decomposition of adsorbed CH3NH to adsorbed CH3 and adsorbed NH on the Co(0001) surface | rev-vdW-DF2 (remark: not checked against measurements) | reaction energy with each species adsorbed separately: -0.63 eV
diamond-cubic Ge in Fd-3m, #227, substitutional vanadium atom | HSE06 hybrid DFT (remark: a further charge may be stable; this method missed its lab check) | maximum stable charge state: 0.00 e | lowest value of q among the stable charge states: -1 e
wurtzite Al0.75Sc0.25N alloyed with Ga at 8.33% of the cation sites, (0001) growth plane, -3% biaxial strain, disorder represented by a single quasi-random Al32Sc12Ga4N48 supercell | DFT (PBEsol) (remark: not checked against measurements) | static dielectric constant perpendicular to c at fixed strain: 9.47 | static dielectric constant along c at fixed strain: 11.28
H interstitial in amorphous Ga2O3, charge state -1, H forms a hydroxyl on an O with two Ga neighbours (1.89, 1.95 Å), nearest other O 2.04 Å from H | r2SCAN meta-GGA (remark: a learned potential made the glass; this method's wavenumbers just missed their lab check) | harmonic O–H stretch wavenumber: 3561 cm⁻¹ | r(O–H): 0.974 Å | Bader net charge on hydrogen: 0.62 e
amorphous HfO2 with 6.7 F/nm², reaction Hf* + 4 F* + 3 Si(CH3)3(OCH3)(g) → Hf vacancy + HfF(OCH3)3(g) + 3 SiF(CH3)3(g) at a top Hf atom (originally bonded to 5 F and 1 O), lateral cell area of 1.19 nm² | rev-vdW-DF2//r2SCAN+rVV10 (remark: r2SCAN+rVV10 missed its lab check on which materials etch; one patch of a glass that a learned potential made; the surface is metastable, as it has a lower form) | energy change of the overall reaction per etched atom: 3.13 eV
van der Waals stack of two identically oriented H-MoTe2 monolayers arranged as AbA BcB, anion sites in capitals, lowest plane first, at a biaxial strain of -2% | r2SCAN+rVV10 (remark: not checked against measurements) | interlayer electron transfer (bottom to top): 1.19 ×10¹² cm⁻²
ZrO2 in P42/nmc, #137, point defect Cu_i | HSE06 hybrid DFT (remark: a lower state may be missing; this method missed its lab check on levels) | ZPL of the conduction-band-to-defect transition (initial charge state +2): 3.35 eV | relaxation energy for electron capture in charge state +2: 1.55 eV | average vibrational quantum for electron capture by a centre of charge +2: 59 meV | lower-bound estimate of the Huang–Rhys parameter S for electron trapping in charge state +2: 26.3 | configuration-coordinate crossing-point barrier for electron capture by the +2 charge state: 0.52 eV | peak emission energy Eem for electron capture at charge +2 (if radiative): 1.80 eV
the gas-phase reaction [CdEt2]2 → 2 CdEt2 | ωB97M(2)//PBE0-D3(BJ) (remark: not checked against measurements; the dimer is a loose pair) | ΔH_298K of dissociation: 29.7 kJ mol⁻¹
substitutional N at the O site in a-InGaZnO with In:Ga:Zn = 2:2:1, O site originally coordinated by Ga (1.86 Å) and two In (2.09 and 2.23 Å) | HISS (remark: a learned potential made the glass; not checked against measurements, and a related check on crystals missed; one site in one model; includes a lasting rearrangement of the glass) | transition level (−/+) below Ec: 1.35 eV | transition level (−/+) above Ev: 2.30 eV
AsH3 adsorbed on CH3-terminated Si(111), with one CH3 on each top Si atom, molecular adsorbate, areal density 0.87 nm⁻² | HSE06-D3//r2SCAN+rVV10 (remark: not checked against measurements) | adsorption energy, defined as E(adsorbate/surface) − E(surface) − E(free adsorbate): -0.19 eV
the gas-phase abstraction PtF6 + CH3 → PtF5 + CH3F | ωB97X-D3(BJ) | length of the reacting Pt–F bond in the first reactant: 1.82 Å | Mayer bond order of the reacting Pt-F bond in the first reactant: 0.93 | Hirshfeld charge of Pt in the first reactant: 1.05 e
low-density amorphous InGaZnO4 (5.24 g/cm³), Zn atom (bonded to 4 O; 3.02 Å from the defect) at an O vacancy holding one H (charge +1; as H on metal; the missing O was bonded to 2 Ga and 1 Zn; nearest metals Ga at 1.8 Å, Ga at 1.9 Å, Zn at 2.6 Å, Zn at 3.0 Å and Zn at 3.2 Å) | r2SCAN meta-GGA (remark: not checked against measurements; a learned potential made the glass; without the cell's charged background, about 0.2 eV higher per unit of positive charge; with the core hole its sign may differ) | initial-state Zn 1s binding energy relative to the average for zinc in the defect-free film: -0.15 eV | defect-induced initial-state shift in the Zn 1s binding energy of the same atom: 0.12 eV
hydroxylated α-Al2O3(0001), with 15.3 bridging OH per nm², C atom (bonded to 2 H, C and Ga; one of 3 alike) of intact adsorbed GaEt3, coverage 0.73 per nm² | HSE06 ΔSCF on r2SCAN+rVV10 geometries (remark: not checked against measurements) | core-level C 1s binding-energy shift (relative to C bonded to 2 H, C and Ga in gaseous GaEt3): -1.59 eV
amorphous phase of In-Ga-Zn-O with 1:1:2 cation stoichiometry, Zn atom (bonded to 4 O; 3.69 Å from the defect) at interstitial H (charge -1; as a hydroxyl; nearest metals Zn at 2.3 Å, Zn at 2.4 Å, In at 2.5 Å, Zn at 2.8 Å and Zn at 3.1 Å) | LAK on r2SCAN geometries (remark: such values missed their lab check; a learned potential made the glass; metals trap two of the electrons, and in HSE06 such forms are almost never as stable as charge +1) | nuclear quadrupole coupling constant C_Q of ⁶⁷Zn: 13.8 MHz
clean (0001) surface of ruthenium, surface Ru atom (bonded to H and 9 Ru, and to Cl of the adsorbate; 0.1 Å above the adsorbate-free surface's top heavy atom) beside the adsorbed product of the step SiH2Cl* → SiH2* + Cl* (earlier: SiH2Cl2 dissociates at its bond to Cl), adsorbed at an areal density of 0.99/nm² | r2SCAN+rVV10 (remark: two H had left the Si atom beforehand, which the equation doesn't show; the product may have lower forms) | interatomic distance between bonded Ru and H atoms: 1.89 Å | length of the shortest ruthenium–ruthenium bond: 2.61 Å | max. Ru-Ru bond distance: 2.77 Å | Ru(surface)-Cl(adsorbate) bond distance: 2.52 Å
gas-phase reaction Hf(CH3O)(MeCp)2(CH3) + HOSiH2OSiH2OH → Hf(OSiH2OSiH2OH)(CH3O)(MeCp)(CH3) + MeCpH, second reactant: a molecular model of a pair of neighbouring silanols; surface modeled: silica; MeCpH: 1-methylcyclopentadiene | ωB97X-D3(BJ) (remark: the new group bends back onto the metal, which a surface may not allow) | length of the new hafnium–oxygen bond in the first reaction product: 1.99 Å | Mayer bond order of the first product's new hafnium–oxygen bond: 0.90 | Hf Hirshfeld charge (first product): 0.68 e
ZnEt2 adsorbed on bare RuAl(110), coverage 1.00 per nm², reacted: split into ZnC2H5 (on Ru) and C2H5 (on Ru), 1 Zn-C bond opened | vdW-DF2 (remark: the same calculation in r2SCAN+rVV10 missed its lab check; other products may be lower) | reaction energy for chemisorption from the gas, with reaction at the surface (negative = exothermic): -1.33 eV
Ta in Im-3m, interstitial O, under 1 bar of O2, if no compound forms | r2SCAN+rVV10 on rescaled r2SCAN geometries (remark: the same calculation in r2SCAN missed its lab check on heats of solution; beyond the dilute limit, so only a formal value) | base-10 logarithm of the solid solubility of oxygen at 100 °C in atoms per matrix atom: 53.5 | base-10 logarithm of the solid solubility of oxygen at 400 °C in atoms per matrix atom: 27.8 | base-10 logarithm of the solid solubility of oxygen at 800 °C in atoms per matrix atom: 16.0
dissociative electron capture by gaseous RuH(CO) to form the RuH⁻ anion and neutral CO | r2SCAN-D4//ωB97X-D3(BJ) (remark: not checked against measurements) | thermochemical threshold at 0 K: 1.84 eV
loss of one H atom from adsorbed CH3CCH2 to the Ni/Si-terminated NiSi(111) surface, leaving CH3CCH* and H* | rev-vdW-DF2 (remark: this method missed its lab check) | reaction barrier measured from the adsorbed reactant: 1.35 eV
reaction Al(Me-amd)* → Al* + Me-amd* on Al-terminated θ-CuAl2(001) precovered with 10.9 Al per nm², 1.46 nm² cell, Me-amd: N,N'-dimethylacetamidinate | rev-vdW-DF2 (remark: this method missed its lab check on clean surfaces' barriers; the saddle has no imaginary mode on a rigid slab; the surface itself rearranges) | transition-state energy relative to that on the clean surface, both referenced to the gas phase: -0.04 eV
Σ = 3 [1-10] (22-1)//(001) asymmetrical tilt boundary in NaCl-type HfN | r2SCAN meta-GGA (remark: a lower structure may exist) | shortest Hf–Hf interatomic distance: 3.09 Å | minimum Hf-N distance: 2.10 Å | shortest N–N interatomic distance: 2.76 Å
2H-WS2, H_i-H_i pair, 2H polytype, at the measured lattice, charge 0, C2h symmetry, atom: the other of the defect's two H, with 1 H as neighbours | r2SCAN meta-GGA | highest local vibrational mode (LVM) frequency with only this atom allowed to move: 2967 cm⁻¹ | Einstein wavenumber along the intermediate principal axis (all other atoms fixed): 600 cm⁻¹ | ν̃_E (softest axis, all other atoms fixed): 459 cm⁻¹
aqueous complex formation ([Zn(H2O)6]^2+ + H2NSO3^- = [Zn(H2NSO3)(H2O)5]^+ + H2O), ligand, in any protonation state: sulfamate | r2SCAN-D4/SMD//B3LYP-D4 with no outer waters (remark: the same calculation in ωB97M-V/SMD missed its lab check; the method's mean absolute error on like measurements is 8.8 log units) | log10 of the complex formation constant at 25 °C: 2.6
pair of neutral Be and Ag atoms in vacuum, state: lowest found, ratio: interaction energy / unscreened nuclear repulsion energy | scalar-relativistic r2SCAN (remark: not checked against measurements) | V(r)/[Z₁Z₂e²/(4πε₀r)] at a separation of 1.5 Å: 0.00121 | V(r)/[Z₁Z₂e²/(4πε₀r)] at a separation of 1.6 Å: 0.000445 | V(r)/[Z₁Z₂e²/(4πε₀r)] at a separation of 1.8 Å: -0.000539 | V(r)/[Z₁Z₂e²/(4πε₀r)] at a separation of 2 Å: -0.00103
polar orthorhombic (Pca21) ZrO2 with Y on 6.25% of the cation sites and compensating vacancies on 1.56% of the O sites, with the dopants filling adjacent cation planes in turn, normal to the polar phase's b axis, variable-cell relaxation to zero stress, Zr30Y2O63 supercell | HSE06 hybrid DFT (remark: not checked against measurements) | computed band gap (counting any defect levels): 4.98 eV
Ru at the Σ3(112)[1-10] symmetric tilt GB in fcc Cu, Cu-site substitution, solute areal density 3.19 nm⁻² | r2SCAN meta-GGA | shortest Ru–Cu interatomic distance: 2.50 Å | net atomic charge of the Ru solute from Bader analysis: -0.21 e | solute-induced expansion normal to the boundary (relative to the clean boundary): 0.04 Å
orthorhombic GeSe, point defect H_Se | r2SCAN+rVV10 with HSE06 band edges (remark: this method missed its lab check) | transition level (−/+) above Ev: 0.73 eV | transition level (−/+) below Ec: 0.63 eV
single Mo adatom on Rh(111) covered by one pseudomorphic Ir layer | transition-state theory on PBEsol (remark: not checked against measurements; the added element's arrangement is assumed) | adatom hop rate per path along the easy diffusion direction at 25 °C: 3500 s⁻¹ | adatom hop rate per path along the easy diffusion direction at 100 °C: 230000 s⁻¹ | adatom hop rate per path along the easy diffusion direction at 250 °C: 2.7e+07 s⁻¹ | adatom hop rate per path along the easy diffusion direction at 400 °C: 3.7e+08 s⁻¹
gaseous RhI(CO)3, name: tricarbonyliodorhodium | ωB97X-D3(BJ) | distance between the rhodium and iodine atoms: 2.600 Å | shortest center-to-ligand Rh-C distance: 1.879 Å | longest center-to-ligand Rh–C distance: 1.941 Å | smallest ∠(C–Rh–C): 94 deg | maximum C-Rh-C angle: 172 deg | minimum C-Rh-I angle: 86 deg
amorphous SiO2 with 4.1 OH per nm², reaction O-H* + LaCp3 → O-La(C5H5)2* + CpH (LaCp3 = tris(cyclopentadienyl)lanthanum), 1.45 nm² cell, gas at 10 Pa | transition-state theory on HSE06-D3(BJ)//r2SCAN+rVV10 (remark: r2SCAN+rVV10 missed its lab check on sticking probabilities; one patch of a glass that a learned potential made; the slab has a lower form) | log10 of the net rate per site in s⁻¹ at 150 °C, for this reaction in the absence of competing ones: 4.0 | log10 of the net rate per site in s⁻¹ at 250 °C, for this reaction in the absence of competing ones: 4.1 | log10 of the net rate per site in s⁻¹ at 350 °C, for this reaction in the absence of competing ones: 4.0 | log10 of the net rate per site in s⁻¹ at 450 °C, for this reaction in the absence of competing ones: 3.8
amorphous Si3N4 with one added La atom, charge state +1, EF at midgap, averaged over the lowest-energy site of each cell | r2SCAN meta-GGA (remark: not checked against measurements; a learned potential made the glass; the guest binds to a flaw of the glass in some cells) | E_sol vs. bulk La: -2.12 eV | solution energy (atomic La reference): -6.04 eV